First-principles data

AuPbSeF in P4/nmm (on the lattice of AgPbSeF) was studied in optB88-vdW, where its CBM effective mass equals 0.38 m_0.
Within DFT-LDA, CdZn5STe3Se2 in Pm (on the lattice of MgZn5STe3Se2) is found to have a CBM effective mass of 0.08 m_0.
Within DFT (r2SCAN), LaCu₃P₂ in P3̄m1 is found to have a mean density of states in a window of roughly ±0.2 eV centred on E_F of 0.070 states/eV per atom.
Within MACE-MPA-0 (machine-learned potential), Sc3BiTe5Se in P21/m is found to have a cell volume per atom of 31.2 A^3/atom.
MgCdHg₂Se₄ in P3m1 (-3% (0001) biaxial strain, out-of-plane dimension fixed) was studied in DFT (PBEsol), where its calculated energy gap equals 0.00 eV.
Mg₈TiSi₃Se₁₆ in Pm was studied in B3PW91, where its calculated energy gap equals 2.97 eV.
Hf4TiBN4 in I4/m was studied in DFT (r2SCAN), where its mean density of states in a window of roughly ±0.2 eV centred on E_F equals 0.269 states/eV per atom.
ZrTaSnS₆ in Cm was studied in r²SCAN+D3(BJ), where its lattice parameter a equals 13.28 angstrom, its length of lattice vector b equals 3.557 angstrom, its c-axis lattice parameter equals 8.618 angstrom, its density equals 4.909 g/cm^3, its mean NN distance equals 2.497 angstrom and its lattice angle β of the conventional cell equals 104.2 °.
Within hybrid DFT (HSE06), NaRuBiSbO₆ in R3 is found to have a calculated energy gap of 0.00 eV.
Within DFT (r2SCAN), KBe₂F₅ in C2 is found to have a calculated min. direct gap of 8.384 eV.
Within r²SCAN+D3(BJ), C₄H₁₁NO₂Te in Pmn2₁ (remark: without LO-TO splitting) is found to have a maximum zone-center phonon frequency (no LO-TO splitting) of 3319 cm^-1.
AlTiPt₆ in P4/mmm was studied in PET-MAD-S 1.6 (machine-learned potential), where its cell volume per atom equals 14.9 A^3/atom.
Within PET-OMat-S (machine-learned potential), CdSc2SnO6 in R3 (-0.5% uniaxial strain along [0001]) is found to have a cell volume per atom of 12.7 A^3/atom.
Experimentally, CdO (rock salt, Fm-3m) at ambient pressure has a smallest direct gap of 2.3 eV. Within hybrid DFT (HSE06), cadmium oxide in P6₃mc (pressure: 4 GPa) is found to have a calculated min. direct gap of 1.045 eV.
Within DFT (r2SCAN), Cu₆Se in R3̄m (lattice parameters set to Pd₆Se values) is found to have a mean density of states in a window of roughly ±0.2 eV centred on E_F of 0.231 states/eV per atom.
Within DFT (r2SCAN), Sc₃Sb₂Te in P6₃/mmc (uniaxially strained by -1% along [11̄00]) is found to have a lattice parameter a of 4.145 angstrom, a c-axis lattice parameter of 20.46 angstrom, a density of 5.487 g/cm^3, a mean NN distance of 2.907 angstrom, a shortest Te nearest-neighbour distance of 3.016 angstrom and a distance from Te to its farthest first-shell neighbor of 3.027 angstrom.
Within DFT-LDA, Ga₄AlN₂As₃ in R3m is found to have a mean density of states in a window of roughly ±0.2 eV centred on E_F of 0.066 states/eV per atom.
Within hybrid DFT (HSE06), Nb15Co in Cmmm (+0.8% uniaxial strain along [010]) is found to have a calculated energy gap of 0.00 eV.
Within DFT (PBEsol), La₃AgO₆ in P2/m (lattice parameters set to La₃CuO₆ values) is found to have a Hill shear modulus of 57.25 GPa, a Young's modulus E in the Hill approximation of 151.9 GPa, a VRH Poisson's ratio of 0.327, a polycrystalline longitudinal sound velocity of 5.591 km s⁻¹ and a polycrystalline shear wave velocity of 2.836 km s⁻¹.
Within DD-RSH-CAM, LaAlF₆ in Fm3̄m (+2% strain along [110], no Poisson relaxation) is found to have a calculated min. direct gap of 13.98 eV.
Within rev-vdW-DF2, Sr3Bi2S6 in R-3m is found to have a heat of formation of -1.47 eV/atom.
SrCa₃MgIn₃ in R3m (R3m ordering, 50% unlike pairs) was studied in DFT (r2SCAN), where its cell volume per atom equals 30.0 A^3/atom.
CrCo5 in Cmmm was studied in DFT (r2SCAN), where its net spin moment equals 1.76 Bohr magnetons per atom.
Ba₂InBiO₆ in P4/mmm (P4/mmm ordering, 67% unlike pairs) was studied in PBE0-1/3, where its calculated energy gap equals 1.73 eV.